DFT results

ordered RuGe₀.₂₅Si₀.₇₅ (R3, No. 146), +2% (0001) biaxial strain
functional: HSE06@PBE
remark: doubtful: the step to a band edge, which was taken from another method's bands, may not hold here
theoretical minimum direct energy gap: 0.347 eV

Ge₄SSeTe₂ (Pm, No. 6), ε_biax = -1.5% in the (010) plane, all other strains zero
functional: PBEsol
remark: doubtful: the gap is so narrow that the bands may be crossed or inverted
theoretical minimum direct energy gap: 0.141 eV

RbSn2P3O12 (R-3), +0.8% uniaxial strain along [0001]
functional: r²SCAN
theoretical minimum direct energy gap: 4.509 eV

MgCd₅Te₆ (P3m1, No. 156)
functional: PBEsol
theoretical minimum direct energy gap: 0.857 eV